Relaxed structures from a DFT study of an ordered monolayer of the carboxylic acid C12H25NO2 (R-COOH → RCOO* + ½ H2, R = 11-aminoundecyl) on bare Pt(111)

They can include metastable forms, forms that only their symmetry keeps from distorting, and reference structures, such as a clean host or a free molecule. Many lattices were held, and may come from another functional. Learned potentials proposed many of the starting structures, and made any amorphous part.

A slab (12 C, 24 H, 1 N, 2 O and 12 Pt atoms), relaxed in rev-vdW-DF2 with the first 6 atoms held:
51
Lattice="-4.1634 2.4037 0 0 -4.8075 0 0 0 42" pbc="T T F"
Pt 0 -3.205 1
Pt -1.388 -0.801 1
Pt -2.776 1.603 1
Pt -2.776 -1.603 3.266
Pt 0 -1.603 3.266
Pt -1.388 0.801 3.266
Pt -2.793 0.004 5.517
Pt -4.156 -2.392 5.563
Pt -1.399 -2.428 5.567
Pt -1.421 -0.792 7.775
Pt -0.031 -3.19 7.887
Pt -2.812 1.604 7.877
O -4.007 -0.625 9.997
O -2.863 1.363 9.976
C -3.342 0.323 10.537
H -2.13 -0.486 12.042
C -3.031 0.158 12.013
H -2.019 -2.765 12.184
H -3.842 -0.426 12.479
C -2.756 1.458 12.761
H -3.677 2.071 12.789
H -1.323 0.597 14.13
C -2.242 1.214 14.179
H -1.222 -1.698 14.361
H -2.976 0.612 14.749
C -1.94 -2.308 14.944
H -2.863 -1.7 15.016
H -0.455 -3.159 16.267
C -1.377 -2.55 16.343
H -0.358 -0.652 16.518
H -2.091 -3.162 16.928
C -1.068 -1.265 17.106
H -1.991 -0.659 17.188
H -3.731 0.298 18.421
C -0.495 -1.505 18.502
H -3.659 -2 18.673
H -1.202 -2.122 19.09
C -0.198 -0.217 19.263
H -1.128 0.378 19.344
H -2.834 1.396 20.574
C -3.784 1.959 20.66
H -2.862 -0.901 20.837
H -0.301 -1.092 21.244
C -3.54 -1.551 21.424
H -0.325 -3.394 21.521
H -1.977 -2.282 22.73
C -2.957 -1.759 22.817
H -2.216 0.152 23.049
H -3.617 -2.428 23.396
N -2.867 -0.477 23.529
H -2.49 -0.615 24.47

A slab (12 C, 24 H, 1 N, 2 O and 12 Pt atoms), relaxed in rev-vdW-DF2 with the first 6 atoms held:
51
Lattice="-4.1634 2.4037 0 0 -4.8075 0 0 0 42" pbc="T T F"
Pt 0 -3.205 1
Pt -1.388 -0.801 1
Pt -2.776 1.603 1
Pt -2.776 -1.603 3.266
Pt 0 -1.603 3.266
Pt -1.388 0.801 3.266
Pt -0.006 -0.013 5.523
Pt -1.393 -2.447 5.559
Pt -2.805 0.006 5.571
Pt -1.433 -0.868 7.777
Pt -0.06 -3.283 7.873
Pt -2.837 1.524 7.897
O -2.898 -2.999 10.015
O -4.064 -1.024 9.96
C -3.434 -1.972 10.544
C -3.331 -1.82 12.049
H -1.176 -1.947 12.06
H -3.47 -0.75 12.263
H -0.031 -4.749 12.499
H -1.977 -3.419 12.603
C -2.024 -2.317 12.664
C -1.901 -1.84 14.113
H -1.97 -0.734 14.129
H -3.908 0.485 14.239
H -2.773 -2.197 14.694
C -0.619 -2.256 14.827
H -0.553 -3.361 14.864
C -0.523 -1.687 16.243
H -0.592 -0.583 16.195
H -2.53 0.647 16.389
H -1.4 -2.016 16.833
H -3.344 -0.775 17.048
C -3.409 0.329 16.982
H -3.384 -2.776 18.317
C -3.317 0.928 18.385
H -1.162 -3.937 18.533
H -0.032 -1.793 18.979
C -2.039 0.547 19.127
H -1.968 -0.556 19.189
C -1.947 -3.67 20.533
H -2.052 -2.569 20.481
H -3.946 -1.239 20.666
H -2.798 0.773 21.138
C -0.645 -4.019 21.245
H -0.539 -0.313 21.286
H -0.722 -2.369 22.64
C -0.572 -3.463 22.662
H -1.412 -3.897 23.247
H -3.216 -2.333 23.229
N -3.413 -1.327 23.254
H -3.396 -1.052 24.239

A slab (12 C, 24 H, 1 N, 2 O and 12 Pt atoms), relaxed in rev-vdW-DF2 with the first 6 atoms held:
51
Lattice="-4.1634 2.4037 0 0 -4.8075 0 0 0 42" pbc="T T F"
Pt 0 -3.205 1
Pt -1.388 -0.801 1
Pt -2.776 1.603 1
Pt -2.776 -1.603 3.266
Pt 0 -1.603 3.266
Pt -1.388 0.801 3.266
Pt -1.387 -2.406 5.521
Pt -2.75 0.01 5.565
Pt 0 -0.031 5.562
Pt -4.13 -0.83 7.776
Pt -1.342 -0.842 7.89
Pt -2.727 1.565 7.874
O -2.676 -3.008 9.962
O -1.518 -1.027 10.01
C -2.147 -1.999 10.542
C -2.307 -1.989 12.049
H -3.259 -0.053 12.074
H -3.164 -2.641 12.275
H -1.415 -2.48 12.483
H -1.578 -0.024 12.602
C -2.513 -0.609 12.67
H -3.902 -1.349 14.144
C -2.977 -0.739 14.122
H -3.978 1.172 14.242
H -2.229 -1.315 14.7
C -3.252 0.582 14.833
H -2.326 1.188 14.87
H -0.558 -2.627 16.196
C -3.798 0.387 16.247
H -0.643 -0.109 16.377
H -3.079 -0.209 16.841
C -4.102 1.689 16.98
H -3.176 -2.515 17.057
H -1.448 -1.537 18.291
C -0.524 -0.933 18.375
H -1.53 -3.833 18.511
H -3.986 0.861 18.977
C -0.839 0.36 19.12
H -4.077 -1.444 19.22
H -2.376 -0.47 20.39
C -1.451 0.129 20.501
H -2.444 -2.764 20.625
H -0.767 -0.492 21.111
C -1.78 -3.391 21.252
H -0.858 -2.797 21.403
H -3.356 0.547 22.436
C -2.46 1.179 22.604
H -3.306 -1.749 22.699
N -2.88 -2.431 23.333
H -1.793 0.598 23.265
H -2.084 -1.967 23.776

A slab (24 C, 48 H, 2 N, 4 O and 28 Pt atoms), relaxed in rev-vdW-DF2 with the first 14 atoms held:
106
Lattice="-9.7146 -2.4037 0 0 -4.8075 0 0 0 42" pbc="T T F"
Pt -6.939 -5.609 1
Pt -4.163 -5.609 1
Pt -8.327 -3.205 1
Pt -5.551 -3.205 1
Pt -2.776 -3.205 1
Pt 0 -3.205 1
Pt -1.388 -0.801 1
Pt -8.327 -6.41 3.266
Pt -6.939 -4.006 3.266
Pt -4.163 -4.006 3.266
Pt -1.388 -4.006 3.266
Pt -5.551 -1.603 3.266
Pt -2.776 -1.603 3.266
Pt 0 -1.603 3.266
Pt -5.549 -4.789 5.534
Pt -0.008 -4.792 5.522
Pt -4.174 -2.373 5.523
Pt -1.391 -2.376 5.514
Pt -8.292 -4.78 5.581
Pt -2.781 -4.805 5.594
Pt -6.974 -2.371 5.576
Pt -5.547 -3.126 7.785
Pt -2.793 -3.103 7.809
Pt -0.035 -3.125 7.769
Pt -6.956 -5.496 7.92
Pt -4.181 -5.514 7.899
Pt -8.338 -3.087 7.884
Pt -1.42 -0.698 7.874
O -6.67 -5.633 10.044
O -4.378 -5.648 9.999
O -8.607 -3.254 9.969
O -1.184 -0.921 9.958
C -0.035 -1.104 10.483
C -5.517 -5.728 10.58
H -1.764 -2.962 11.53
H -8.944 -4.933 11.78
C -0.003 -1.742 11.851
H -6.628 -2.979 12.012
C -5.453 -5.968 12.081
C -1.331 -2.326 12.325
H -4.462 -1.593 12.295
H -7.543 -6.363 12.488
H -2.058 -1.512 12.498
H -5.481 -4.979 12.578
H -9.327 -3.407 12.57
C -6.57 -2.059 12.623
H -0.444 -3.988 13.37
H -2.982 -4.248 13.46
C -1.122 -3.142 13.597
H -7.559 -4.214 14.046
C -6.361 -2.414 14.099
C -2.404 -3.686 14.221
H -5.387 -2.929 14.219
H -0.589 -2.53 14.35
H -3.045 -2.839 14.535
H -8.441 -2.775 14.576
H -6.289 -6.292 14.699
C -7.47 -3.301 14.668
H -1.525 -0.652 15.084
C -2.113 -4.584 15.422
H -4.03 -5.594 15.457
H -8.465 -5.51 15.997
H -1.46 -4.039 16.132
C -7.27 -3.712 16.127
C -3.357 -5.067 16.162
H -6.3 -4.236 16.234
H -3.926 -4.192 16.531
H -9.361 -4.087 16.543
C -8.391 -4.614 16.646
H -7.2 -2.807 16.762
H -2.478 -2.069 16.959
C -3.024 -1.181 17.335
H -4.962 -2.14 17.438
H -9.414 -6.852 17.929
H -2.323 -0.663 18.018
C -8.213 -5.058 18.098
C -4.252 -1.636 18.122
H -7.246 -5.586 18.207
H -4.787 -5.555 18.511
H -0.595 -3.028 18.486
C -9.343 -5.964 18.589
H -8.147 -4.168 18.753
H -3.392 -3.466 18.888
C -3.913 -2.572 19.283
H -5.854 -3.54 19.411
H -0.711 -0.982 19.875
C -9.174 -6.422 20.038
H -3.189 -2.079 19.961
C -5.145 -3.01 20.075
H -8.218 -2.165 20.138
H -1.56 -4.328 20.424
C -0.614 -4.895 20.519
H -5.68 -2.114 20.451
H -9.083 -5.536 20.693
H -4.269 -4.812 20.878
C -4.802 -3.917 21.251
N -6.029 -4.375 21.925
H -4.095 -3.381 21.921
C -0.46 -0.541 21.966
H -9.261 -3.559 22.064
H -6.589 -3.567 22.214
H -2.462 -0.815 22.341
N -1.605 -1.376 22.37
H -0.321 -4.451 22.606
H -5.806 -4.895 22.777
H -1.497 -1.691 23.338

A slab (24 C, 48 H, 2 N, 4 O and 28 Pt atoms), relaxed in rev-vdW-DF2 with the first 14 atoms held:
106
Lattice="-5.5512 -4.8075 0 1.3878 -7.2112 0 0 0 42" pbc="T T F"
Pt -4.163 -10.416 1
Pt -2.776 -8.012 1
Pt 0 -8.012 1
Pt -4.163 -5.609 1
Pt -1.388 -5.609 1
Pt -2.776 -3.205 1
Pt 0 -3.205 1
Pt -4.163 -8.814 3.266
Pt -1.388 -8.814 3.266
Pt -2.776 -6.41 3.266
Pt 0 -6.41 3.266
Pt -4.163 -4.006 3.266
Pt -1.388 -4.006 3.266
Pt 0 -1.603 3.266
Pt -1.391 -7.202 5.542
Pt -5.528 -4.788 5.513
Pt -1.373 -2.403 5.492
Pt -2.787 -9.58 5.569
Pt -4.153 -7.188 5.586
Pt -2.756 -4.801 5.567
Pt -0.001 -4.826 5.61
Pt 0.026 -8.009 7.76
Pt -2.73 -3.154 7.805
Pt -0.017 -3.169 7.847
Pt -4.145 -10.368 7.882
Pt -2.753 -7.982 7.897
Pt -4.161 -5.565 7.853
Pt -1.363 -5.584 7.946
O -4.335 -5.352 9.942
O -4.085 -10.574 9.963
O -2.652 -7.869 9.988
O -1.495 -5.894 10.087
C -4.999 -4.416 10.502
C -2.11 -6.885 10.601
H -1.255 -1.334 11.584
H 0.374 -1.969 11.756
C -5.295 -4.631 11.963
C -2.229 -6.919 12.124
H -3.715 -8.485 12.215
C -0.325 -1.226 12.174
H 0.957 -6.244 12.301
H -2.066 -9.056 12.381
H -2.9 -6.084 12.395
H -1.243 -6.653 12.544
H -4.355 -4.519 12.535
C -2.748 -8.244 12.692
H -1.963 -3.164 13.323
H -0.277 -3.652 13.474
C -0.585 -1.521 13.643
C -1.034 -2.959 13.889
H 0.049 -8.03 14.047
C -2.9 -8.259 14.22
H -5.214 -6.132 14.224
H -4.312 -9.896 14.266
H -2.626 -10.393 14.391
H -3.627 -7.486 14.533
C -3.348 -9.631 14.74
H -1.943 -7.979 14.701
H -2.603 -4.925 15.151
H -0.902 -5.383 15.262
C -1.245 -3.249 15.37
C -1.656 -4.686 15.675
H -2.007 -2.556 15.775
H -0.313 -3.013 15.919
H 0.689 -6.635 16.155
C -3.496 -9.767 16.259
H -4.554 -4.692 16.267
H -4.239 -9.039 16.635
C -3.912 -11.186 16.663
H -2.542 -9.506 16.756
H -1.438 -7.058 17.137
H -3.148 -6.633 17.054
C -1.815 -4.928 17.174
C -2.194 -6.36 17.545
H -2.576 -4.232 17.576
H -0.87 -4.659 17.683
H -5.072 -6.337 18.048
H -1.228 -1.111 17.956
C -4.07 -11.425 18.167
C -0.286 -0.856 18.479
H 0.712 -5.936 18.581
H -4.522 -3.954 18.697
H -3.629 -8.275 19.02
H -1.917 -8.693 19.07
C -2.31 -6.557 19.056
H -3.075 -5.857 19.447
C -2.663 -7.983 19.472
H -1.357 -6.26 19.531
H -0.033 -3.281 19.701
H -1.756 -2.883 19.737
C -0.439 -1.173 19.968
C -0.782 -2.645 20.206
H 0.173 -7.732 20.407
H -5.051 -5.725 20.496
C -2.742 -8.157 20.987
H -4.116 -9.685 21.176
N -3.114 -9.531 21.35
H -1.786 -4.85 21.324
H -1.751 -7.941 21.425
H -3.434 -7.387 21.396
C -0.839 -3.056 21.673
N -0.925 -4.524 21.776
H 0.087 -2.739 22.186
H -1.679 -2.528 22.17
H -2.985 -9.676 22.355
H -0.982 -4.817 22.755

A slab (24 C, 48 H, 2 N, 4 O and 28 Pt atoms), relaxed in rev-vdW-DF2 with the first 14 atoms held:
106
Lattice="-9.7146 -2.4037 0 0 -4.8075 0 0 0 42" pbc="T T F"
Pt -6.939 -5.609 1
Pt -4.163 -5.609 1
Pt -8.327 -3.205 1
Pt -5.551 -3.205 1
Pt -2.776 -3.205 1
Pt 0 -3.205 1
Pt -1.388 -0.801 1
Pt -8.327 -6.41 3.266
Pt -6.939 -4.006 3.266
Pt -4.163 -4.006 3.266
Pt -1.388 -4.006 3.266
Pt -5.551 -1.603 3.266
Pt -2.776 -1.603 3.266
Pt 0 -1.603 3.266
Pt -8.332 -4.838 5.549
Pt -5.576 -4.839 5.526
Pt -6.976 -2.413 5.528
Pt -0.043 -0.018 5.519
Pt -2.822 -4.82 5.571
Pt -4.177 -2.427 5.591
Pt -1.428 -2.389 5.57
Pt -8.436 -3.252 7.824
Pt -5.699 -3.271 7.789
Pt -0.076 -3.254 7.795
Pt -7.074 -5.661 7.914
Pt -4.317 -5.685 7.883
Pt -2.905 -3.273 7.888
Pt -1.472 -0.874 7.881
O -4.505 -5.657 9.979
O -2.598 -3.38 9.956
O -1.381 -0.517 9.968
O -6.796 -5.667 10.061
C -1.824 -4.248 10.489
C -5.632 -5.609 10.581
H -9.153 -2.486 11.637
H -1.023 -2.841 11.803
C -1.344 -3.896 11.88
C -5.549 -5.386 12.082
H -3.566 -1.444 12.123
H -5.336 -4.304 12.189
C -0.207 -4.759 12.42
H -6.542 -5.563 12.524
H -2.214 -3.898 12.56
H -0.583 -0.961 12.662
C -4.447 -1.383 12.786
H -4.795 -2.423 12.934
H -8.845 -5.557 13.377
H -7.47 -2.882 13.607
C -9.299 -6.527 13.662
H -3.651 -4.57 13.97
C -4.041 -5.593 14.136
H -2.166 -1.864 14.159
C -8.249 -2.594 14.343
H -0.379 -3.881 14.395
H -8.719 -3.539 14.675
H -4.929 -5.474 14.785
C -2.982 -1.617 14.865
H -7.097 -5.783 15.199
H -3.424 -2.585 15.172
C -7.598 -1.904 15.54
H -5.818 -3.137 15.583
H -1.885 -4.794 15.769
H -0.604 -2.159 16.133
C -2.38 -0.923 16.089
H -8.388 -6.383 16.243
C -6.596 -2.781 16.288
H -7.112 -3.69 16.656
H -3.19 -5.425 16.78
C -1.374 -1.796 16.843
H -5.386 -5.984 17.093
H -1.886 -2.701 17.224
H -4.211 -3.38 17.547
C -5.928 -2.068 17.463
H -0.136 -0.196 17.611
C -0.684 -1.076 18.002
H -8.69 -4.804 18.09
H -6.709 -1.683 18.147
C -4.967 -2.964 18.243
H -5.521 -3.835 18.643
H -1.448 -0.671 18.694
C -9.435 -4.372 18.787
H -3.674 -1.396 18.985
H -0.274 -2.825 19.217
C -4.251 -2.249 19.39
H -2.57 -3.618 19.478
H -8.132 -2.788 19.479
C -8.704 -3.633 19.909
H -7.006 -4.985 20.015
H -4.996 -1.806 20.08
C -3.316 -3.177 20.167
H -3.901 -4.021 20.584
H -9.445 -3.177 20.594
C -7.757 -4.54 20.696
H -1.986 -1.633 20.891
H -8.335 -5.384 21.121
C -2.574 -2.475 21.298
H -6.44 -2.973 21.391
C -7.021 -3.811 21.815
N -1.633 -3.404 21.95
H -3.32 -2.034 21.996
H -2.149 -4.185 22.367
N -6.075 -4.714 22.492
H -7.773 -3.362 22.503
H -1.133 -2.938 22.711
H -6.581 -5.501 22.911
H -5.597 -4.231 23.257

A slab (12 C, 24 H, 1 N, 2 O and 16 Pt atoms), relaxed in rev-vdW-DF2 with the first 8 atoms held:
55
Lattice="-5.5512 0 0 0 -4.8075 0 0 0 42" pbc="T T F"
Pt -2.776 -3.205 1
Pt 0 -3.205 1
Pt -4.163 -0.801 1
Pt -1.388 -0.801 1
Pt -4.163 -4.006 3.266
Pt -1.388 -4.006 3.266
Pt -2.776 -1.603 3.266
Pt 0 -1.603 3.266
Pt -4.172 -2.446 5.528
Pt -1.382 -2.424 5.541
Pt -2.762 -0.052 5.541
Pt -0.01 -0.007 5.6
Pt -2.786 -3.294 7.802
Pt -4.135 -0.887 7.822
Pt -5.534 -3.297 7.903
Pt -1.387 -0.893 7.908
O -0.089 -3.051 9.995
O -1.361 -1.137 10.02
C -0.782 -2.139 10.563
H -2.461 -3.858 11.555
C -0.991 -2.329 12.046
H -3.163 -2.343 12.154
C -2.329 -3.054 12.304
H -0.159 -2.942 12.425
H -0.975 -1.35 12.552
H -4.076 -0.107 13.265
C -2.368 -3.657 13.709
H -1.586 -4.437 13.783
C -3.721 -4.261 14.087
H -4.468 -3.45 14.182
H -2.091 -2.888 14.456
H -5.496 -1.358 15.006
H -2.976 -1.101 15.274
C -3.677 -0.252 15.39
C -5.042 -0.776 15.834
H -0.172 -4.728 16.01
H -3.25 -4.427 16.193
H -1.282 -2.709 16.695
H -4.326 -2.518 16.899
C -4.986 -1.649 17.088
C -0.812 -2.147 17.528
H -1.475 -1.28 17.716
H -4.516 -1.087 17.919
H -2.608 -4.118 18.342
H -0.114 -3.902 18.586
C -0.779 -3.037 18.771
C -2.168 -3.536 19.174
H -2.838 -2.67 19.34
H -0.322 -2.47 19.607
H -1.462 -0.449 20.277
C -2.16 -4.411 20.421
H -4.19 -4.214 20.725
N -3.501 -0.162 20.666
H -1.767 -3.815 21.275
H -3.531 -0.661 21.558

A slab (12 C, 24 H, 1 N, 2 O and 16 Pt atoms), relaxed in rev-vdW-DF2 with the first 8 atoms held:
55
Lattice="2.7756 4.8075 0 -2.7756 4.8075 0 0 0 42" pbc="T T F"
Pt 0 1.603 1
Pt -1.388 4.006 1
Pt 1.388 4.006 1
Pt 0 6.41 1
Pt 0 3.205 3.266
Pt -1.388 5.609 3.266
Pt 1.388 5.609 3.266
Pt 0 8.012 3.266
Pt -1.385 2.457 5.533
Pt 1.383 2.457 5.532
Pt -0.002 4.855 5.542
Pt 0.001 0.024 5.609
Pt -0.003 1.765 7.813
Pt -0.004 6.573 7.813
Pt -1.401 4.181 7.925
Pt 1.392 4.184 7.906
O -1.139 3.948 10.031
O 1.151 3.977 9.998
C 0.017 3.75 10.541
H -0.772 7.079 11.621
H -0.57 2.193 11.815
C 0.04 3.112 11.918
C 1.436 2.764 12.431
H -0.515 3.761 12.619
H 1.994 3.69 12.665
H -1.935 5.729 13.388
H 0.596 5.842 13.367
C -1.389 6.657 13.655
C -0.002 6.291 14.185
H 0.797 2.324 14.463
H 0.535 7.216 14.477
H -0.575 4.405 15.08
H 1.948 4.518 15.092
C -0.04 5.331 15.374
C 1.346 4.966 15.907
H -0.643 5.777 16.189
H 1.88 5.892 16.199
H 0.773 3.08 16.803
H 0.519 8.005 16.815
C 1.307 4.007 17.097
C -0.082 8.455 17.63
H 0.704 4.455 17.909
H -2.329 4.572 17.931
H -0.943 1.798 18.48
H -0.69 6.59 18.56
C -0.115 7.5 18.823
C 1.282 7.103 19.299
H -0.925 3.212 19.549
H -0.658 7.991 19.653
H 0.649 5.291 20.294
C 1.269 6.181 20.512
N -0.145 0.912 20.826
H 0.486 1.712 20.923
H 0.775 6.711 21.357
H -0.123 0.408 21.716

A slab (12 C, 24 H, 1 N, 2 O and 16 Pt atoms), relaxed in rev-vdW-DF2 with the first 8 atoms held:
55
Lattice="-5.5512 0 0 0 -4.8075 0 0 0 42" pbc="T T F"
Pt -2.776 -3.205 1
Pt 0 -3.205 1
Pt -4.163 -0.801 1
Pt -1.388 -0.801 1
Pt -4.163 -4.006 3.266
Pt -1.388 -4.006 3.266
Pt -2.776 -1.603 3.266
Pt 0 -1.603 3.266
Pt -1.38 -2.425 5.524
Pt -5.539 -0.005 5.533
Pt -2.772 -0.006 5.534
Pt -4.158 -2.436 5.608
Pt -4.147 -0.77 7.829
Pt -1.37 -0.803 7.772
Pt -5.526 -3.179 7.912
Pt -2.761 -3.173 7.893
O -2.524 -3.359 9.983
O -0.233 -3.421 10.013
C -1.392 -3.596 10.524
H -3.136 -0.636 11.459
C -1.429 -4.203 11.914
H -0.642 -0.171 11.934
C -2.792 -4.788 12.281
H -3.538 -3.976 12.346
H -1.111 -3.429 12.638
H -4.542 -1.903 13.133
H -2.037 -1.612 13.485
C -2.754 -0.775 13.584
C -4.123 -1.326 13.983
H -4.822 -0.483 14.153
H -2.362 -0.141 14.404
H -0.378 -3.267 14.853
H -3.411 -3.074 15.04
C -4.076 -2.21 15.229
C -5.446 -2.713 15.683
H -0.556 -1.848 15.892
H -3.605 -1.645 16.058
H -1.708 -4.632 16.576
H -4.736 -4.489 16.698
C -5.379 -3.615 16.916
C -1.197 -4.094 17.399
H -1.836 -3.217 17.624
H -4.871 -3.068 17.737
H -3.043 -1.154 18.273
H -0.507 -1.083 18.387
C -1.131 -0.199 18.626
C -2.507 -0.66 19.11
H -3.119 -4.592 19.397
H -0.607 -4.482 19.45
H -4.296 -2.488 19.976
H -1.813 -2.498 20.019
C -2.446 -1.633 20.293
N -3.739 -2.144 20.765
H -1.947 -1.145 21.149
H -4.282 -1.391 21.196
